DFT results

We ran a fit to the RPA's screening (on r2SCAN's bands) on scheelite-type BaWO4 (I41/a) and found that its range-separation parameter is 1.36 Å⁻¹.
We ran r2SCAN meta-GGA on Mg3Ta2O8 (C2/c) and found that its self-trapping energy E_ST for electrons is 0.89 eV and its electron polaron level depth (E_CBM − ε_pol) is 2.15 eV.
When the (1 0 0) tetragonal Al2Pt2Th surface (P4/nmm) is calculated with r2SCAN meta-GGA, the surface energy γ is 1.45 J/m².
We ran an independent-particle absorption spectrum (r2SCAN, shifted to HSE06's gap) on tetragonal O6Sn2Ti (P42/mnm) (gap: HSE06, wavelength: 589, thickness: 500) and found that its computed energy of the absorption threshold above the fundamental gap is 0.89 eV, its RI at 589 nm is 2.13 and its Δn at 589 nm is 0.123.
We ran r2SCAN+U on perovskite CaMnO3 (Pnma) and found that its calculated density is 4.61 g/cc and its decomposition energy (negative if stable) is 12 meV atom⁻¹.
We ran r2SCAN+rVV10 on Nb5Se2 (I4/mmm) and found that its exfoliation energy excluding the vdW contribution is 8.1 meV Å⁻².
When stannite CdCu2SiTe4 (I-42m) is calculated with HSE06 hybrid DFT, the V/N is 28.2 Å3/atom.
We ran r2SCAN+rVV10 on rhombohedral BiSn2Te (R-3m) and found that its ΔH_f is -0.05 eV per atom.
When cubic HRu3Ta (Pm-3m) is calculated with r2SCAN meta-GGA, the net magnetization is 0.00 Bohr magnetons per atom.
When Ag16TiGe7O24 (P1) is calculated with HSE06 hybrid DFT, the net magnetization is 0.00 Bohr magnetons per atom.
We ran r2SCAN0 on tetragonal Hf7O16Zr (I-4m2) and found that its computed band-gap energy (incl. SOC) is 7.38 eV, its calculated density is 10.10 g/cc and its decomposition energy (negative if stable) is 42 meV atom⁻¹.
We ran r2SCAN meta-GGA on BaZnO2 (P3121) and found that its computed minimum direct energy gap is 2.88 eV.
We ran r2SCAN meta-GGA on cubic Cd8SSe7 (F-43m) and found that its ΔH_f is -0.77 eV per atom.
We ran r2SCAN meta-GGA on trigonal AlPt15Si24 (P3m1) and found that its ΔH_f is -0.48 eV per atom.
We ran r2SCAN meta-GGA on tetragonal Co5Os11 (P4/mmm) and found that its computed energy band gap is 0.00 eV.
When tetragonal Mg2O4V (I41/amd) is calculated with r2SCAN+U (remark: the magnetic order is undecided), the net magnetization is 0.14 Bohr magnetons per atom.
When gamma-Ca2SiO4 (Pnma) is calculated with r2SCAN+U, at the excited state's structure, the depth of the Eu²⁺ 5d level below the conduction band minimum is 0.93 eV.
When Be_i in B27 SiTi is calculated with r2SCAN meta-GGA, the binding energy of a single interstitial Be atom is -1.99 eV, the ΔV on adding one Be atom is 7.8 Å3 and the net cell magnetic moment change ΔM for one added Be atom is 0.00 μB.
Experiment gives Al2BaO4 (hexagonal, P63) a formation enthalpy of -2324.2 kJ/mol (298 K). We ran r2SCAN meta-GGA on hexagonal Al2BaO4 (P63) and found that its ΔH_f is -3.33 eV per atom.
When the (1 0 0) orthorhombic Lu2O4Sr surface (Pnma) is calculated with r2SCAN meta-GGA, the surface energy γ is 1.25 J/m².
We ran r2SCAN meta-GGA on the (10-14) rhombohedral Ca2IP surface (R-3m) and found that its surface energy γ is 0.44 J/m².
We ran r2SCAN+U on cubic MgMo2O4 (Fd-3m) and found that its net magnetization is 0.00 Bohr magnetons per atom.
When Li_i in zinc-blende GeSi is calculated with r2SCAN meta-GGA (remark: may include the filling of a band), the binding energy of a single interstitial Li atom is -0.40 eV and the insertion voltage for a single Li atom is -0.40 V.
We ran r2SCAN meta-GGA on the (1 0 0) monoclinic GeLa2Pd surface (P21/m) and found that its surface energy γ is 0.67 J/m².
When tetragonal CaPbTe2 (P4/mmm) is calculated with HSE06 hybrid DFT, the computed minimum direct energy gap is 1.39 eV and the computed band-gap energy (incl. SOC) is 0.35 eV.
We ran r2SCAN meta-GGA on the (0 2 1) monoclinic O4STe surface (Cc) and found that its surface energy γ is 0.48 J/m².
When the (1 0 0) orthorhombic Ag2SSe2Si surface (Cmc21) is calculated with HSE06, as a correction to r2SCAN+rVV10, the IP (HSE06) is 5.83 eV and the electron affinity χ calculated with HSE06 is 4.11 eV.
When tetragonal CdLi2Se4Si (I-4) is calculated with r2SCAN+rVV10, the net magnetization is 0.00 Bohr magnetons per atom.
Experiment gives CdCu2GeSe4 (I-42m) a density of 5.707 g/cm³ (stannite, 300 K, X-ray). When stannite CdCu2GeSe4 (I-42m) is calculated with r2SCAN meta-GGA, the calculated density is 5.65 g/cc, the decomposition energy (negative if stable) is 3 meV atom⁻¹ and the energy of cohesion is 3.27 eV per atom.
When tetragonal Ga3Os (P42/mnm) is calculated with r2SCAN+rVV10, the calculated density is 9.38 g/cc, the decomposition energy (negative if stable) is -113 meV atom⁻¹ and the energy of cohesion is 4.70 eV per atom.
We ran r2SCAN, with faces that a learned potential relaxed and DFT didn't on Nb2N3 (Pnma) and found that its E_form of a 5 nm particle from MLFF-relaxed slabs not re-relaxed in DFT is -0.948 eV per atom.
We ran r2SCAN meta-GGA on Ca3In2Ge3 (Pnma) and found that its ΔH_f is -0.60 eV per atom.